Computed values

compound; case; theory; remark; ¹⁷O quadrupolar coupling constant C_Q [MHz]
indium gallium oxide (amorphous, 2 In per 1 Ga); "O atom (bonded to 4 In; to 3 In and 1 Ga without the defect; 3.94 Å from the defect) at interstitial H (charge -1; as a hydroxyl; nearest metals In at 2.5 Å, Ga at 2.7 Å, In at 2.8 Å, In at 2.8 Å and Ga at 2.9 Å)"; LAK on r²SCAN geometries; "such values missed their lab check; a learned potential made the glass; it may ionize in a larger cell; metals trap two of the electrons, and in HSE06 such forms are almost never as stable as charge +1; includes a lasting rearrangement of the glass"; 1.60